Relaxed structures from a DFT study of these cases:
- a Ga vacancy with added 2 H near the interface of Al2O3 on GaN(0001)
- a Ga vacancy near the interface of Al2O3 on GaN(0001)

They can include metastable forms and reference structures, such as a clean host or a free molecule. Learned potentials proposed many of the starting structures, and made any amorphous part.

A periodic cell (Al52Ga74H6N75O79, net moment 1 μB), relaxed in r2SCAN:
286
Lattice="11.4785 0 0 -0.4415 11.47 0 -0.3313 -0.3754 23.6772" pbc="T T T"
N 7.87 5.504 0.041
N 0.795 10.099 0.035
N 8.747 2.464 0.111
N 2.532 4.011 0.084
N 10.96 4.792 0.125
N 6.969 8.561 0.148
N 6.544 0.183 0.225
N 0.341 1.697 0.186
N 4.753 6.272 0.164
N 1.69 7.072 0.246
N 3.912 9.376 0.187
N 10.053 7.84 0.285
N 9.157 10.895 0.281
Ga 5.165 1.492 0.674
Ga 2.162 2.201 0.703
Ga 7.363 3.746 0.676
Ga 2.549 10.637 0.74
Ga 8.305 0.741 0.848
Ga 10.48 3.017 0.768
Ga 4.317 4.479 0.752
Ga 1.23 5.254 0.798
Ga 9.584 6.013 0.801
Ga 6.56 6.758 0.769
Ga 3.488 7.583 0.812
Ga 0.348 8.368 0.828
Ga 5.677 9.839 0.82
Ga 10.968 11.348 0.792
Ga 8.69 9.089 0.881
N 5.19 1.461 2.66
N 2.115 2.22 2.669
N 10.505 2.99 2.717
N 7.399 3.747 2.673
N 4.312 4.508 2.711
N 1.232 5.283 2.738
N 9.616 6.034 2.749
N 6.534 6.805 2.727
N 3.442 7.581 2.748
N 2.545 10.642 2.702
N 10.957 11.394 2.734
N 8.291 0.711 2.773
N 0.359 8.349 2.762
N 8.727 9.107 2.803
N 5.656 9.875 2.755
Ga 3.437 0.956 3.337
Ga 5.644 3.234 3.332
Ga 6.511 0.204 3.364
Ga 0.357 1.717 3.355
Ga 8.73 2.503 3.366
Ga 2.553 3.996 3.354
Ga 10.946 4.769 3.378
Ga 7.844 5.518 3.357
Ga 4.767 6.291 3.353
Ga 1.678 7.064 3.386
Ga 10.064 7.822 3.384
Ga 6.959 8.586 3.4
Ga 3.876 9.377 3.36
Ga 0.8 10.133 3.394
Ga 9.182 10.903 3.391
N 6.518 0.207 5.312
N 3.428 0.965 5.293
N 0.35 1.722 5.311
N 8.74 2.496 5.321
N 5.644 3.251 5.292
N 2.543 4.01 5.311
N 10.943 4.775 5.329
N 7.849 5.542 5.308
N 4.764 6.314 5.305
N 1.668 7.068 5.333
N 10.066 7.832 5.332
N 6.966 8.611 5.341
N 3.874 9.383 5.308
N 0.788 10.134 5.336
N 9.184 10.907 5.337
Ga 5.188 1.474 5.946
Ga 7.406 3.764 5.949
Ga 4.315 4.526 5.925
Ga 3.44 7.597 5.936
Ga 11.392 -0.057 5.981
Ga 8.288 0.708 5.954
Ga 2.109 2.228 5.965
Ga 10.508 2.992 5.969
Ga 1.225 5.284 5.973
Ga 9.612 6.048 5.957
Ga 6.532 6.82 5.95
Ga 0.349 8.35 5.974
Ga 8.745 9.116 5.959
Ga 5.637 9.895 5.957
Ga 2.554 10.657 5.961
N -0.082 -0.056 7.931
N 8.287 0.704 7.907
N 5.178 1.487 7.892
N 2.102 2.238 7.925
N 10.511 2.995 7.929
N 7.411 3.774 7.898
N 4.309 4.548 7.87
N 1.211 5.289 7.938
N 9.605 6.055 7.906
N 6.541 6.844 7.896
N 3.436 7.613 7.879
N 0.35 8.352 7.928
N 8.762 9.119 7.907
N 5.638 9.913 7.906
N 2.554 10.666 7.897
Ga 8.733 2.487 8.532
Ga 5.631 3.27 8.504
Ga 2.564 4.02 8.542
Ga 4.763 6.338 8.487
Ga 1.679 7.094 8.529
Ga 6.981 8.648 8.515
Ga 3.866 9.398 8.536
Ga 9.185 10.907 8.545
Ga 6.508 0.237 8.555
Ga 3.424 0.966 8.579
Ga 0.349 1.718 8.593
Ga 10.904 4.79 8.573
Ga 7.845 5.56 8.556
Ga 10.071 7.825 8.553
Ga 0.813 10.128 8.611
N 5.627 3.302 10.43
N 4.777 6.365 10.412
N 6.486 0.287 10.508
N 3.419 0.994 10.533
N 8.728 2.493 10.47
N 2.587 4.026 10.506
N 7.817 5.567 10.521
N 1.848 6.938 10.46
N 9.99 7.763 10.502
N 6.996 8.7 10.451
N 3.865 9.425 10.483
N 0.847 10.173 10.504
N 9.199 10.918 10.505
N 0.336 1.724 10.595
N 10.861 4.79 10.556
H 10.904 8.058 10.862
Ga 1.189 5.247 11.046
Ga -0.054 -0.136 11.073
Ga 10.455 2.978 11.137
Ga 7.383 3.759 11.054
Ga 4.367 4.601 11.071
Ga 6.512 6.902 11.06
Ga 3.501 7.658 11.121
Ga 8.766 9.153 11.123
Ga 5.641 9.956 11.059
Ga 8.275 0.714 11.165
Ga 5.148 1.57 11.174
Ga 2.124 2.256 11.199
Ga 2.532 10.668 11.181
Ga 9.53 6.038 11.306
H 0.414 9.842 12.535
H 8.341 0.64 12.696
O 6.571 7.371 12.834
O 7.306 3.388 12.877
O 4.756 4.79 12.918
O 1.085 5.041 12.865
O 3.866 7.504 12.915
O 9.064 8.936 12.941
O 5.366 9.97 12.883
O 4.786 1.97 12.951
O 1.832 2.487 13.039
O -0.106 10.513 13.03
O 10.37 3.016 13.069
O 2.579 10.875 13.109
O 9.016 6.114 13.156
O 0.202 7.835 13.515
Al 5.598 3.333 13.749
Al 8.116 7.648 13.675
Al 0.48 3.592 13.804
Al 5.297 8.351 13.82
Al 8.71 2.896 13.881
Al 4.008 6.054 13.943
Al 4.195 10.845 13.922
Al 0.838 6.356 14.024
Al 10.534 9.028 14.172
Al 1.206 11.185 14.395
Al 2.837 2.442 14.52
O 8.616 1.314 14.737
O 2.44 6.135 14.82
O -0.315 5.176 14.858
Al 9.321 5.712 14.94
O 6.954 8.595 14.871
O 5.479 0.463 15.013
O 0.331 0.823 14.993
O 4.114 3.62 15.013
O 4.245 9.394 14.977
O 5.084 6.841 15.068
O 6.626 2.964 15.234
O 8.956 3.987 15.2
O 9.554 7.603 15.158
O 9.451 10.21 15.21
Al 10.1 0.477 15.343
O 2.974 0.809 15.275
O 1.343 3.144 15.37
O 0.783 9.772 15.372
Al 6.985 1.157 15.581
O 7.509 5.91 15.68
Al 7.96 9.607 15.952
Al 6.489 7.294 16.146
Al 7.453 4.19 16.312
Al 4.46 0.835 16.516
O 7.247 11.075 16.535
Al 0.614 1.926 16.588
Al -0.185 5.002 16.65
Al 2.404 6.454 16.558
Al 4.348 3.957 16.746
Al 4.046 9.13 16.665
O 10.332 1.364 16.828
O 2.564 8.184 16.889
O 9.713 5.795 16.98
O 0.745 6.392 16.976
Al 0.997 9.141 16.959
Al 9.593 7.579 17.079
O 7.946 8.264 17.124
O 6.13 1.41 17.205
O 3.82 2.37 17.318
O 5.926 4.507 17.395
O 5.307 8.034 17.36
O -0.072 3.48 17.514
O 3.248 5.199 17.461
O 10.778 8.86 17.458
O 3.945 10.732 17.456
O 8.505 3.777 17.789
O 1.472 1.313 18.041
Al 9.603 2.432 18.008
Al 7.152 0.35 18.065
O 1.573 9.849 18.537
O 8.505 1.166 18.739
Al 9.063 5.316 18.709
Al 3.371 2.336 19.024
O 9.69 7.194 19.019
Al 5.068 7.667 19.078
Al 10.269 9.284 19.14
Al 1.522 -0.016 19.209
Al 5.905 4.639 19.219
O 5.897 10.781 19.236
O -0.633 10.992 19.339
Al 0.311 3.435 19.396
O 2.136 3.641 19.352
Al 2.93 5.302 19.388
O 3.748 8.8 19.45
O 8.675 10.104 19.351
Al 4.076 10.644 19.355
O 10.572 2.16 19.516
O 10.719 4.932 19.452
O 4.655 6.002 19.454
O 1.686 6.625 19.493
O 3.389 0.612 19.598
Al 9.855 0.479 19.68
O 4.836 3.27 19.699
O 7.545 5.196 19.719
Al 1.946 8.427 19.683
Al -0.188 6.643 19.814
O 6.5 8.082 19.942
Al 7.104 9.678 19.86
O 0.113 8.476 20.093
O 1.578 -0.266 21.149
O 0.54 3.607 21.32
O 3.052 5.118 21.308
O 3.976 10.628 21.322
O 9.314 0.621 21.412
O 6.735 2.076 21.356
O 3.412 2.286 21.549
O 5.817 4.772 21.546
O 2.037 8.657 21.492
Al 5.254 2.942 21.586
O 8.968 3.851 21.584
O 10.784 6.304 21.556
O 7.233 9.759 21.631
Al 3.165 0.46 21.682
Al 7.612 5.132 21.662
O 8.026 6.921 21.729
O 4.831 7.645 21.75
O 10.023 9.264 21.734
Al 0.473 9.603 21.769
Al 8.353 2.128 21.9
Al 2.236 3.634 21.878
Al 10.613 4.511 21.92
Al 6.634 8.068 21.889
Al 4.483 5.896 21.977
Al 3.669 9.01 22.011
Al 9.637 7.522 22.136
Al 8.756 10.474 22.142
H -0.01 1.302 22.842
H 6.249 -0.217 22.881
H 1.355 6.725 22.903
N 3.098 0.521 23.653
N 5.266 2.874 23.653

A periodic cell (Al52Ga74H6N75O79, charge +1), relaxed in r2SCAN:
286
Lattice="11.4785 0 0 -0.4415 11.47 0 -0.3313 -0.3754 23.6772" pbc="T T T"
N 7.861 5.501 0.043
N 0.794 10.093 0.036
N 8.74 2.462 0.105
N 2.526 4.009 0.086
N 10.953 4.793 0.114
N 6.539 0.178 0.228
N 0.337 1.693 0.184
N 4.749 6.267 0.164
N 1.686 7.068 0.248
N 6.964 8.557 0.152
N 3.906 9.37 0.188
N 10.045 7.837 0.292
N 9.152 10.893 0.282
Ga 5.157 1.488 0.666
Ga 2.159 2.198 0.693
Ga 7.354 3.741 0.663
Ga 4.311 4.474 0.745
Ga 2.544 10.631 0.735
Ga 8.3 0.739 0.839
Ga 10.475 3.017 0.751
Ga 1.222 5.249 0.788
Ga 9.578 6.009 0.792
Ga 6.554 6.754 0.762
Ga 3.484 7.577 0.807
Ga 0.343 8.364 0.822
Ga 5.67 9.834 0.815
Ga 10.966 11.343 0.783
Ga 8.685 9.088 0.876
N 5.189 1.453 2.663
N 2.116 2.213 2.669
N 10.506 2.983 2.709
N 7.399 3.739 2.671
N 4.311 4.501 2.713
N 1.232 5.276 2.737
N 9.616 6.025 2.748
N 6.532 6.798 2.728
N 2.544 10.633 2.708
N 10.958 11.387 2.732
N 8.289 0.705 2.771
N 3.441 7.572 2.752
N 0.359 8.342 2.764
N 8.726 9.102 2.803
N 5.652 9.867 2.758
Ga 3.437 0.948 3.333
Ga 0.358 1.711 3.346
Ga 5.646 3.226 3.325
Ga 7.845 5.508 3.347
Ga 6.513 0.197 3.36
Ga 8.733 2.497 3.359
Ga 2.553 3.987 3.351
Ga 10.948 4.757 3.372
Ga 4.768 6.283 3.351
Ga 1.677 7.054 3.385
Ga 10.064 7.813 3.375
Ga 6.961 8.578 3.394
Ga 3.875 9.367 3.36
Ga 0.799 10.124 3.392
Ga 9.184 10.898 3.381
N 6.521 0.199 5.313
N 3.428 0.956 5.296
N 0.353 1.716 5.306
N 8.745 2.487 5.318
N 5.647 3.242 5.29
N 2.545 4 5.314
N 10.949 4.763 5.326
N 7.85 5.533 5.302
N 4.763 6.306 5.309
N 1.667 7.057 5.341
N 10.065 7.824 5.329
N 6.968 8.605 5.34
N 3.872 9.371 5.316
N 0.787 10.123 5.342
N 9.187 10.903 5.331
Ga 5.189 1.466 5.943
Ga 7.411 3.755 5.945
Ga 4.316 4.516 5.924
Ga 9.616 6.035 5.945
Ga 6.535 6.812 5.944
Ga 3.436 7.584 5.946
Ga 11.39 -0.055 5.974
Ga 8.291 0.702 5.955
Ga 2.106 2.22 5.969
Ga 10.512 2.982 5.973
Ga 1.226 5.272 5.98
Ga 0.343 8.339 5.974
Ga 8.749 9.115 5.953
Ga 5.638 9.887 5.953
Ga 2.554 10.65 5.959
N -0.074 -0.057 7.926
N 8.298 0.69 7.907
N 5.182 1.474 7.89
N 2.104 2.224 7.931
N 10.525 2.974 7.935
N 7.422 3.761 7.892
N 4.317 4.534 7.869
N 9.613 6.03 7.887
N 6.549 6.837 7.889
N 3.427 7.594 7.897
N 0.345 8.337 7.941
N 8.764 9.126 7.899
N 5.633 9.901 7.902
N 2.549 10.655 7.906
N 1.221 5.277 7.952
Ga 8.745 2.473 8.54
Ga 5.647 3.258 8.502
Ga 4.779 6.321 8.492
Ga 6.991 8.637 8.512
Ga 3.867 9.382 8.541
Ga 6.52 0.223 8.552
Ga 3.432 0.959 8.584
Ga 0.356 1.701 8.632
Ga 2.578 3.998 8.553
Ga 10.908 4.769 8.58
Ga 7.856 5.547 8.556
Ga 1.675 7.07 8.555
Ga 10.053 7.8 8.563
Ga 0.795 10.127 8.555
Ga 9.204 10.905 8.575
N 5.646 3.288 10.421
N 4.798 6.349 10.411
N 6.994 8.7 10.436
N 6.493 0.274 10.495
N 3.417 0.969 10.535
N 8.746 2.476 10.474
N 2.613 4.001 10.512
N 7.815 5.548 10.511
N 1.763 6.991 10.529
N 9.867 7.722 10.452
N 3.858 9.4 10.482
N 0.843 10.205 10.494
N 9.231 10.922 10.52
N 0.357 1.692 10.625
N 10.88 4.773 10.552
H 0.567 9.306 10.888
Ga 1.221 5.208 11.047
H 1.04 7.572 10.959
Ga 7.404 3.739 11.063
Ga 4.391 4.585 11.083
Ga 6.534 6.898 11.081
Ga 3.521 7.617 11.12
Ga 8.801 9.154 11.12
Ga 5.644 9.954 11.07
Ga 8.286 0.698 11.175
Ga 5.164 1.558 11.171
Ga 2.138 2.247 11.237
Ga 10.472 2.964 11.156
Ga 2.579 10.672 11.228
Ga -0.076 -0.115 11.316
Ga 9.555 6.045 11.316
H 8.304 0.622 12.706
O 6.631 7.408 12.834
O 4.822 1.97 12.928
O 7.326 3.39 12.879
O 4.782 4.796 12.914
O 1.087 5.055 12.863
O 3.903 7.504 12.902
O 9.103 8.987 12.927
O 5.36 9.986 12.877
O 1.835 2.491 13.072
O 10.382 3.019 13.078
O 9.034 6.115 13.137
O -0.2 10.768 13.067
O 2.592 10.884 13.092
O 0.21 7.863 13.435
Al 8.192 7.692 13.696
Al 5.611 3.33 13.755
Al 0.478 3.624 13.829
Al 5.33 8.365 13.826
Al 8.721 2.901 13.899
Al 4.024 6.06 13.946
Al 4.193 10.864 13.938
Al 0.825 6.386 14.015
Al 10.655 9.231 14.011
Al 1.156 11.231 14.316
Al 2.817 2.463 14.576
O 8.647 1.318 14.739
O -0.315 5.188 14.845
O 2.442 6.164 14.797
Al 9.307 5.716 14.94
O 6.969 8.623 14.869
O 5.514 0.471 15.003
O 4.121 3.639 15.002
O 4.258 9.405 14.972
O 0.384 0.865 15.13
O 5.105 6.858 15.056
O 9.52 7.571 15.138
O 3.012 0.803 15.237
O 6.643 2.964 15.23
O 8.965 3.993 15.213
O 9.477 10.228 15.207
O 0.76 9.771 15.28
Al 10.135 0.491 15.37
O 1.344 3.191 15.404
Al 7.016 1.158 15.585
O 7.5 5.903 15.7
Al 7.99 9.628 15.946
Al 6.508 7.314 16.145
Al 7.448 4.194 16.324
Al 4.485 0.842 16.498
Al 2.404 6.476 16.539
O 7.269 11.09 16.545
Al 0.602 1.967 16.645
Al -0.18 5.017 16.641
Al 4.344 3.973 16.742
Al 4.053 9.143 16.66
O 10.316 1.386 16.871
O 0.741 6.421 16.936
O 2.557 8.212 16.852
Al 0.985 9.163 16.897
O 9.721 5.799 16.992
Al 9.599 7.587 17.03
O 7.955 8.282 17.121
O 6.138 1.42 17.201
O 3.811 2.376 17.278
O 5.916 4.503 17.397
O 3.241 5.218 17.447
O 5.307 8.039 17.354
O 10.779 8.87 17.424
O 3.955 10.747 17.449
O -0.071 3.514 17.537
O 8.492 3.793 17.802
Al 9.567 2.442 18.041
Al 7.148 0.355 18.071
O 1.507 1.392 18.119
O 1.561 9.868 18.494
Al 9.053 5.34 18.711
O 8.482 1.176 18.774
Al 3.281 2.318 18.96
O 9.695 7.219 19.017
Al 5.062 7.672 19.07
Al 10.266 9.287 19.105
Al 1.52 -0.016 19.218
Al 5.883 4.632 19.216
O 5.898 10.779 19.237
Al 4.081 10.652 19.35
O -0.636 11.007 19.305
Al 0.295 3.45 19.409
O 2.117 3.672 19.357
Al 2.919 5.315 19.383
O 3.74 8.81 19.436
O 8.68 10.11 19.364
O 10.556 2.174 19.532
O 10.693 4.943 19.493
O 4.642 6.009 19.458
O 1.671 6.641 19.475
O 3.39 0.609 19.607
Al 9.852 0.481 19.682
O 4.79 3.268 19.68
O 7.526 5.206 19.717
Al 1.937 8.445 19.655
Al -0.196 6.662 19.818
O 6.492 8.083 19.943
Al 7.106 9.676 19.857
O 0.11 8.504 20.083
O 1.57 -0.271 21.146
O 0.531 3.604 21.33
O 3.033 5.131 21.313
O 3.976 10.626 21.327
O 9.314 0.622 21.419
O 6.72 2.076 21.355
Al 5.228 2.934 21.547
O 5.802 4.763 21.541
O 2.033 8.655 21.478
O 3.401 2.284 21.57
O 8.953 3.855 21.586
Al 7.598 5.13 21.644
O 10.792 6.325 21.568
O 7.23 9.756 21.633
Al 3.163 0.459 21.668
O 8.019 6.918 21.735
O 4.826 7.645 21.755
O 10.023 9.263 21.752
Al 0.467 9.594 21.756
Al 8.343 2.128 21.885
Al 2.23 3.637 21.869
Al 10.602 4.523 21.895
Al 6.627 8.067 21.881
Al 4.474 5.896 21.966
Al 3.662 9.007 22.002
Al 9.628 7.527 22.137
Al 8.754 10.472 22.137
H -0.012 1.298 22.839
H 6.241 -0.225 22.883
H 1.35 6.721 22.905
N 3.092 0.513 23.655
N 5.259 2.868 23.657

A periodic cell (Al52Ga74H6N75O79, charge +1), relaxed in r2SCAN:
286
Lattice="11.4785 0 0 -0.4415 11.47 0 -0.3313 -0.3754 23.6772" pbc="T T T"
N 7.869 5.505 0.044
N 0.795 10.1 0.037
N 8.747 2.466 0.114
N 2.532 4.012 0.084
N 10.959 4.794 0.125
N 6.968 8.561 0.15
N 6.544 0.185 0.226
N 0.34 1.698 0.188
N 4.753 6.273 0.165
N 1.69 7.073 0.246
N 3.911 9.377 0.186
N 10.051 7.84 0.288
N 9.156 10.895 0.284
Ga 5.165 1.493 0.669
Ga 2.162 2.203 0.698
Ga 7.363 3.747 0.673
Ga 4.316 4.481 0.749
Ga 2.549 10.638 0.735
Ga 8.304 0.742 0.845
Ga 10.48 3.019 0.765
Ga 1.229 5.255 0.793
Ga 9.583 6.014 0.798
Ga 6.559 6.759 0.766
Ga 3.488 7.585 0.806
Ga 0.347 8.369 0.823
Ga 5.677 9.84 0.815
Ga 10.968 11.349 0.789
Ga 8.689 9.09 0.878
N 5.192 1.461 2.661
N 2.116 2.22 2.67
N 10.507 2.99 2.719
N 7.401 3.747 2.676
N 4.313 4.508 2.713
N 1.233 5.282 2.738
N 6.535 6.804 2.728
N 3.444 7.58 2.747
N 2.547 10.642 2.702
N 10.958 11.394 2.735
N 8.293 0.71 2.775
N 9.617 6.033 2.751
N 0.36 8.349 2.762
N 8.729 9.106 2.804
N 5.658 9.875 2.754
Ga 3.439 0.957 3.33
Ga 0.359 1.716 3.349
Ga 5.646 3.234 3.327
Ga 2.554 3.996 3.35
Ga 4.769 6.291 3.348
Ga 6.513 0.203 3.359
Ga 8.732 2.503 3.362
Ga 10.947 4.768 3.375
Ga 7.845 5.517 3.353
Ga 1.68 7.063 3.379
Ga 10.065 7.82 3.378
Ga 6.961 8.585 3.395
Ga 3.879 9.376 3.352
Ga 0.803 10.131 3.387
Ga 9.183 10.901 3.385
N 6.522 0.206 5.312
N 3.431 0.968 5.292
N 0.352 1.721 5.311
N 8.743 2.495 5.323
N 5.647 3.251 5.293
N 2.545 4.01 5.312
N 10.946 4.773 5.33
N 7.852 5.541 5.309
N 4.766 6.313 5.306
N 1.672 7.067 5.33
N 10.069 7.83 5.333
N 6.971 8.609 5.341
N 3.879 9.382 5.303
N 0.792 10.133 5.336
N 9.187 10.904 5.337
Ga 5.192 1.474 5.941
Ga 7.409 3.764 5.945
Ga 4.317 4.527 5.921
Ga 6.534 6.82 5.946
Ga 3.441 7.598 5.931
Ga 2.562 10.657 5.946
Ga -0.086 -0.057 5.969
Ga 8.291 0.707 5.95
Ga 2.11 2.23 5.961
Ga 10.51 2.991 5.967
Ga 1.226 5.287 5.971
Ga 9.614 6.047 5.954
Ga 0.351 8.347 5.966
Ga 8.748 9.114 5.956
Ga 5.642 9.894 5.95
N -0.077 -0.058 7.927
N 8.298 0.697 7.907
N 5.185 1.483 7.89
N 2.104 2.237 7.927
N 10.518 2.988 7.932
N 7.418 3.769 7.897
N 4.313 4.545 7.869
N 1.214 5.289 7.939
N 9.612 6.05 7.907
N 6.548 6.84 7.896
N 3.443 7.613 7.877
N 0.361 8.347 7.927
N 8.774 9.112 7.909
N 5.649 9.909 7.903
N 2.567 10.668 7.887
Ga 8.739 2.481 8.532
Ga 5.637 3.268 8.498
Ga 2.569 4.02 8.545
Ga 4.768 6.334 8.485
Ga 6.99 8.641 8.515
Ga 3.88 9.395 8.531
Ga 9.192 10.899 8.549
Ga 6.517 0.231 8.55
Ga 3.433 0.967 8.572
Ga 0.356 1.713 8.598
Ga 10.91 4.782 8.577
Ga 7.85 5.553 8.557
Ga 1.696 7.088 8.565
Ga 10.079 7.817 8.558
Ga 0.826 10.128 8.567
N 5.628 3.297 10.423
N 4.785 6.357 10.409
N 7.005 8.694 10.45
N 6.492 0.279 10.502
N 3.418 0.997 10.528
N 8.733 2.484 10.47
N 2.588 4.025 10.506
N 7.817 5.56 10.52
N 1.815 6.982 10.472
N 10 7.752 10.507
N 3.874 9.416 10.479
N 0.881 10.247 10.46
N 9.207 10.904 10.509
N 0.342 1.702 10.602
N 10.868 4.78 10.555
H 10.921 8.009 10.877
Ga 1.195 5.291 11.044
Ga -0.072 -0.144 11.125
Ga 10.455 2.975 11.147
Ga 7.385 3.754 11.057
Ga 4.367 4.597 11.076
Ga 6.514 6.902 11.068
Ga 3.47 7.643 11.118
Ga 8.769 9.141 11.138
Ga 5.651 9.948 11.065
Ga 8.277 0.707 11.17
Ga 5.164 1.564 11.172
Ga 2.122 2.26 11.216
Ga 2.571 10.668 11.2
Ga 9.529 6.029 11.319
H 0.422 9.802 12.592
H 8.347 0.618 12.699
O 6.575 7.374 12.835
O 4.804 1.952 12.938
O 7.306 3.382 12.873
O 4.755 4.782 12.916
O 1.079 5.049 12.858
O 3.872 7.499 12.904
O 5.363 9.974 12.882
O 1.831 2.492 13.046
O 9.066 8.934 12.95
O -0.102 10.523 13
O 10.366 3.017 13.069
O 2.577 10.87 13.107
O 9.017 6.113 13.159
O 0.199 7.847 13.508
Al 8.114 7.647 13.689
Al 5.593 3.321 13.753
Al 0.47 3.609 13.809
Al 5.295 8.352 13.824
Al 8.703 2.896 13.889
Al 4.007 6.052 13.94
Al 4.198 10.852 13.929
Al 0.836 6.365 14.022
Al 10.527 9.015 14.211
Al 1.201 11.192 14.409
Al 2.815 2.447 14.545
O 8.61 1.309 14.73
O 2.439 6.137 14.813
O -0.314 5.178 14.854
O 6.949 8.598 14.872
O 5.474 0.47 15.019
O 0.321 0.822 14.991
O 4.11 3.609 15.011
Al 9.32 5.71 14.95
O 4.243 9.397 14.975
O 5.083 6.842 15.062
O 6.63 2.965 15.23
O 8.957 3.986 15.204
O 9.554 7.603 15.162
O 9.44 10.21 15.216
Al 10.09 0.477 15.349
O 2.967 0.802 15.271
O 1.328 3.147 15.375
O 0.75 9.762 15.356
Al 6.984 1.159 15.587
O 7.508 5.913 15.671
Al 7.949 9.61 15.962
Al 6.485 7.293 16.15
Al 7.449 4.193 16.313
Al 4.46 0.839 16.525
O 7.242 11.081 16.541
Al 0.598 1.933 16.598
Al 2.403 6.462 16.552
Al 4.343 3.96 16.746
Al -0.183 5.008 16.651
Al 4.044 9.135 16.667
O 10.319 1.376 16.826
O 2.559 8.194 16.873
O 9.711 5.794 16.976
O 0.739 6.411 16.955
Al 0.986 9.136 16.953
Al 9.585 7.578 17.092
O 7.938 8.26 17.124
O 6.128 1.418 17.209
O 3.811 2.373 17.317
O 5.921 4.513 17.389
O 5.3 8.033 17.358
O -0.072 3.489 17.518
O 3.24 5.203 17.455
O 10.767 8.865 17.456
O 3.944 10.736 17.457
O 8.498 3.782 17.79
O 1.464 1.309 18.034
Al 9.593 2.436 18.015
Al 7.146 0.357 18.073
O 1.564 9.848 18.529
O 8.5 1.171 18.746
Al 9.06 5.317 18.713
Al 3.375 2.34 19.029
O 9.685 7.19 19.017
Al 5.064 7.669 19.079
Al 10.268 9.295 19.14
Al 1.519 -0.015 19.205
Al 5.902 4.642 19.215
O 5.893 10.783 19.239
O -0.636 10.999 19.34
Al 0.309 3.438 19.399
O 2.136 3.643 19.354
Al 2.925 5.306 19.387
O 3.743 8.802 19.447
O 8.672 10.108 19.353
Al 4.074 10.646 19.358
O 10.569 2.165 19.517
O 10.715 4.934 19.456
O 4.651 6.003 19.451
O 1.678 6.628 19.484
O 3.384 0.613 19.596
Al 9.853 0.483 19.685
O 4.84 3.27 19.697
O 7.541 5.198 19.719
Al 1.94 8.43 19.679
Al -0.193 6.646 19.816
O 6.496 8.084 19.942
Al 7.101 9.681 19.862
O 0.107 8.479 20.091
O 1.576 -0.266 21.148
O 0.538 3.607 21.321
O 3.047 5.123 21.307
O 3.972 10.629 21.322
O 9.314 0.624 21.417
O 6.733 2.073 21.362
O 3.413 2.288 21.548
O 5.814 4.772 21.549
O 2.032 8.656 21.49
Al 5.254 2.943 21.583
O 8.965 3.853 21.586
O 10.782 6.307 21.559
O 7.231 9.76 21.634
Al 3.162 0.461 21.678
Al 7.609 5.133 21.659
O 8.023 6.922 21.731
O 10.022 9.265 21.739
O 4.828 7.646 21.75
Al 0.47 9.604 21.767
Al 8.352 2.13 21.9
Al 2.235 3.636 21.873
Al 10.611 4.513 21.917
Al 6.632 8.068 21.887
Al 4.48 5.898 21.975
Al 3.666 9.01 22.007
Al 9.634 7.524 22.136
Al 8.755 10.475 22.142
H -0.011 1.303 22.843
H 6.249 -0.214 22.882
H 1.354 6.726 22.902
N 3.097 0.523 23.653
N 5.265 2.875 23.657
